{"formula": "a-In2O3", "case": "O atom (bonded to 4 In; 3.73 Å from the defect) at interstitial H (charge -1; as a hydroxyl; nearest metals In at 2.6 Å, In at 2.7 Å, In at 2.7 Å, In at 3.2 Å and In at 3.2 Å)", "xc": "r2SCAN meta-GGA", "remark": "such values missed their lab check; a learned potential made the glass; it may ionize in a larger cell; metals trap two of the electrons, and in HSE06 such forms are almost never as stable as charge +1; includes a lasting rearrangement of the glass", "electric quadrupole coupling constant C_Q of the O-17 nucleus [MHz]": 1.55, "η (EFG)": 0.87}
{"formula": "gaseous RuH(OOSi(OSiH3)3)(C2H5)Cp(CO)", "xc": "ωB97X-D3(BJ)", "remark": "a species has a lower, rearranged form", "permanent dipole moment [D]": 5.85}
{"formula": "amorphous SiO2 with 4.1 OH per nm²", "case": "reaction O-H* + SiMe3Cl → O-SiMe2Cl* + CH4 (first ligand exchange), 1.45 nm² cell", "xc": "transition-state theory on HSE06-D3(BJ)//r²SCAN+rVV10", "remark": "r2SCAN+rVV10 missed its lab check on barriers; one patch of a glass that a learned potential made", "log10 r (r in s⁻¹ per free site), from the gas phase at 1 Torr and 200 °C": -11.6, "log10 r (r in s⁻¹ per free site), from the gas phase at 1 Torr and 300 °C": -9.5, "log10 r (r in s⁻¹ per free site), from the gas phase at 1 Torr and 400 °C": -8.0, "log k (base 10, s⁻¹) referenced to the adsorbed state, T = 100 °C": -16.0, "log k (base 10, s⁻¹) referenced to the adsorbed state, T = 200 °C": -10.2, "log k (base 10, s⁻¹) referenced to the adsorbed state, T = 300 °C": -6.4}
{"formula": "the gas-phase dissociation (CF3)2CHOH⁻ (rearranged) → CF3CHOH + CF3⁻", "case": "parent molecule: hexafluoroisopropanol", "xc": "ωB97M-V//ωB97X-D3(BJ)", "remark": "not checked against measurements", "D(0 K) [eV]": 2.16}
{"formula": "reaction Rh(CH2CHCH2)(CO)2(g) + 1/4 N2H4(g) → Rh(s) + CH3CHCH2(g) + 2 CO(g) + 1/4 N2(g)", "xc": "rev-vdW-DF2", "remark": "this method missed its lab check, putting depositions too far uphill", "ΔE_rxn (electronic) [eV]": 0.61, "thermodynamic driving force as ΔG of reaction at 200 °C, each gas at 1 bar [eV]": -0.88, "thermodynamic driving force as ΔG of reaction at 300 °C, each gas at 1 bar [eV]": -1.16, "thermodynamic driving force as ΔG of reaction at 400 °C, each gas at 1 bar [eV]": -1.43}
{"formula": "In-Ga-Zn oxide (amorphous, 5:1:3 metal atomic ratio)", "case": "O vacancy (charge +1; the missing O was bonded to 1 Ga and 2 Zn; nearest metals Ga at 1.8 Å, Zn at 2.0 Å, Zn at 2.2 Å, In at 2.9 Å and Ga at 3.4 Å)", "xc": "HSE06 hybrid DFT", "remark": "not checked against measurements; a learned potential made the glass", "energy above the average of the two neighbouring charge states (positive values indicate a form that is never stable) [eV]": 0.95}
{"formula": "Cu_i in a-SiCN:H ([H] = 21 at.%)", "case": "Fermi level at the middle of the band gap", "xc": "DD-PBE0 on r²SCAN geometries", "remark": "not checked against measurements; the glass is a bond-switching model; charge or spin leaves the guest in some cells; the guest binds to a flaw of the glass in some cells", "preferred charge state [e]": 0.00}
{"formula": "fcc Ir", "sg": "Fm-3m", "case": "Re on Ir's site next to a vacancy of Ir, in the lowest form on its migration path", "xc": "GGA-PBEsol", "remark": "a rival form or path lies close; this method missed its lab check", "defect relaxation volume [Å^3]": -5.0}
{"formula": "regular As-As bond with added 2 H near the interface of Al2O3 on As-terminated In0.5Ga0.5As(001)", "case": "at a depth of 1.2 Å in In0.5Ga0.5As, measured from interface 1 between its upper As-terminated (001) face and Al2O3", "xc": "HSE06 hybrid DFT", "remark": "one site in one model", "net spin magnetic moment in charge state +2 [Bohr magnetons]": 0.00}
{"formula": "CH2Br⁺ formation from gas-phase CH2BrI (e⁻ + CH2BrI → CH2Br⁺ + I + 2e⁻)", "xc": "r²SCAN-D4//ωB97X-D3(BJ)", "thermodynamic threshold (T = 0 K) [eV]": 10.77}
{"formula": "Ruddlesden-Popper Sr5Ti4O13", "case": "(001) film at -1% biaxial strain, space group Ccce, the ideal Ruddlesden-Popper cell's axes a ≤ b", "xc": "GGA-PBEsol", "remark": "not checked against measurements", "lattice parameter along the a axis [Å]": 3.847, "lattice constant b [Å]": 3.847, "c-axis length [Å]": 36.088, "cell volume divided by the number of formula units [Å^3]": 267.03, "mean metal–anion–metal bridging angle between octahedra [°]": 173.5}
{"formula": "CaSi", "sg": "Cmcm, orthorhombic", "case": "Ca_i defect", "xc": "PBEsol + dilute-defect thermodynamics", "remark": "not checked against measurements", "low-temperature effective formation energy at exact stoichiometry [eV]": 3.54}
{"formula": "parallel-plate capacitor of wurtzite-type Al0.75Sc0.25N(0001) with both Ni(111) plates grounded", "case": "8-cation-layer monodomain film, zigzag-chain ordering of the minority cation, abrupt interfaces, face-centered cubic nickel strained to match", "xc": "r²SCAN+rVV10", "remark": "the same calculation in HSE06 missed its lab check", "n-type Schottky barrier with polarisation pointing away from the interface [eV]": 2.07, "n-type SBH (polarization into the interface) [eV]": 2.35, "hole barrier Φ_h at the interface with negative bound polarization charge [eV]": 2.06, "depth of the valence-band maximum below the electrode Fermi level (P toward the interface) [eV]": 1.78}
{"formula": "MoOCl4* dissociation to MoOCl3* + Cl* on B/Mo(110) with 23.2 B atoms/nm²", "case": "surface cell area 1.12 nm²", "xc": "harmonic transition-state theory on r²SCAN+rVV10//rev-vdW-DF2", "remark": "the same calculation in rev-vdW-DF2 missed its lab check on clean surfaces' barriers", "lg(k_rev/s⁻¹) at 300 °C, site-normalised, unit coverages": -5.0, "log₁₀ of the surface reaction probability per collision from the gas phase at 300 °C": 0.0}
{"formula": "bare AlN(10-10)", "case": "C atom (in C4H12NSi; bonded to 3 H and Si; one of 2 alike) of reacted SiMe2(NMe2)2 (split into C4H12NSi (on Al and N) and C2H6N (on Al)), coverage 1.08 per nm²", "xc": "PBEsol ΔSCF on r²SCAN+rVV10 geometries", "remark": "not checked against measurements; other products may be lower", "ΔE_b(C 1s) vs. C bound to 3 H and one Si in gaseous (CH3)2Si[N(CH3)2]2 [eV]": -0.58}
{"formula": "Al(CH3)3Cl(a) → Al(CH3)2Cl(a) + CH3(a), RhAl(110), Al/Rh termination", "xc": "rev-vdW-DF2", "remark": "this method missed its lab check; a pose with a barely broken bond is lower", "activation energy from the adsorbed reactant [eV]": 0.13}